rev-vdW-DF2 gives CH3NH2 adsorbed on Al-terminated D023-ZrAl3(110) a minimum adsorbate–surface N–Al distance of 2.07 angstrom, a d_C–H of the adsorbed species of 1.10 angstrom, a d_C–N of the adsorbed species of 1.49 angstrom and a d_N–H of the adsorbed species of 1.03 angstrom.

rev-vdW-DF2 gives NH2 adsorbed on the Al-terminated Ni2Al3(10-11) surface a minimum adsorbate–surface N–Al distance of 2.01 angstrom and a d_N–H of the adsorbed species of 1.03 angstrom.

r2SCAN+rVV10 gives NH2 adsorbed on bare amorphous Al2O3 (coverage 0.90 per nm², intact) (remark: one small patch, and a learned potential made the glass) a shortest N-Al bond length between adsorbate and surface of 1.89 angstrom and a largest change in N-H bond length on adsorption of -0.012 angstrom.